Calculated properties

1. OH-terminated α-cristobalite SiO$_{2}$(101) bearing 4.9 single Si–OH groups per square nanometer, O atom (in C4H13HfN2O; bonded to H and Hf; accepting an H bond from O) of the adsorbed product of the step O-Hf(C5H5)(NMe2)2* + H2O → O-Hf(NMe2)2(OH)* + CpH (earlier: HfCp(NMe2)3 binds at O-H and loses NMe2 as HNMe2), adsorbate coverage of 0.61 per nm²: r2SCAN on r2SCAN+rVV10 geometries (remark: the product may have lower forms) Q$_{Bader}$ of O (ground state) -1.30 e, Q$_{Bader}$ of O (final state, incl. core-hole charge) -0.95 e, Bader electrons gained by the adsorbate upon core-hole creation (overestimates the charge transfer) 0.15